orthorhombic Fe₂ZrWO₈ (No. 38) was studied in PET-OMat-S (machine-learned potential) (remark: not the ground state), where its Voigt–Reuss–Hill shear modulus equals 31.24 GPa, its VRH-averaged elastic modulus E equals 79.68 GPa, its Poisson's ratio (Hill) equals 0.275, its polycrystalline longitudinal elastic wave velocity vl equals 4.443 km s⁻¹, its polycrystalline shear wave velocity equals 2.474 km s⁻¹ and its Debye temperature (elastic) equals 340.7 K.
tetragonal In₂AlP₃ (No. 119) was studied in PBEsol, where its Voigt–Reuss–Hill shear modulus equals 36.01 GPa, its VRH-averaged elastic modulus E equals 92.80 GPa, its elastic stiffness constant C11 equals 129.9 GPa, its elastic stiffness constant C12 equals 33.72 GPa and its elastic stiffness constant C13 equals 57.20 GPa.
Experiment gives ZnO (P63mc) a shear modulus of 47 GPa and a Young's modulus of 129 GPa (approximate, value used for microwire). zinc-blende ZnO was studied in PET-OMat-S+D3(BJ) (machine-learned potential), where its Voigt–Reuss–Hill shear modulus equals 38.89 GPa, its VRH-averaged elastic modulus E equals 106.5 GPa, its elastic stiffness constant C11 equals 161.4 GPa, its elastic stiffness constant C12 equals 122.0 GPa and its elastic stiffness constant C44 equals 61.15 GPa.
rhombohedral CuTaO₃ (No. 167) was studied in MACE-MPA-0 (machine-learned potential), where its Voigt–Reuss–Hill shear modulus equals 71.90 GPa, its VRH-averaged elastic modulus E equals 193.2 GPa, its elastic stiffness constant C11 equals 328.3 GPa, its elastic stiffness constant C12 equals 165.2 GPa, its elastic stiffness constant C13 equals 154.9 GPa and its elastic stiffness constant C33 equals 259.2 GPa.
ScGaSi2O7 (C2) was studied in SevenNet-l3i5 (machine-learned potential), where its Voigt–Reuss–Hill shear modulus equals 67.94 GPa, its VRH-averaged elastic modulus E equals 178.1 GPa, its Poisson's ratio (Hill) equals 0.311, its polycrystalline longitudinal elastic wave velocity vl equals 8.049 km s⁻¹, its polycrystalline shear wave velocity equals 4.216 km s⁻¹ and its Debye temperature (elastic) equals 628.1 K.
Within PET-OMat-S (machine-learned potential), orthorhombic Cd₃MgZnSeTe₄ (No. 21) is found to have a Voigt–Reuss–Hill shear modulus of 14.79 GPa, a VRH-averaged elastic modulus E of 39.22 GPa, a Poisson's ratio (Hill) of 0.326, a polycrystalline longitudinal elastic wave velocity vl of 3.359 km s⁻¹, a polycrystalline shear wave velocity of 1.707 km s⁻¹ and a Debye temperature (elastic) of 177.1 K.
cubic YAl₃ (No. 221) (lattice parameters set to YPt₃ values) was studied in SevenNet-0 (machine-learned potential), where its Voigt–Reuss–Hill shear modulus equals 52.22 GPa, its VRH-averaged elastic modulus E equals 136.8 GPa, its elastic stiffness constant C11 equals 172.0 GPa, its elastic stiffness constant C12 equals 93.65 GPa, its elastic stiffness constant C44 equals 63.29 GPa and its Poisson's ratio (Hill) equals 0.310.
In experiments on ZrO2 (P42/nmc), the Young's modulus is 200 GPa (TZP ceramic). In experiments on ZrO2 (monoclinic, P21/c), the shear modulus is 97 GPa (polycrystal, extrapolated to zero porosity). tetragonal ZrO₂ was studied in PBE, where its Voigt–Reuss–Hill shear modulus equals 50.70 GPa, its VRH-averaged elastic modulus E equals 138.0 GPa, its elastic stiffness constant C12 equals 210.1 GPa, its elastic stiffness constant C13 equals 52.84 GPa and its elastic stiffness constant C33 equals 250.8 GPa.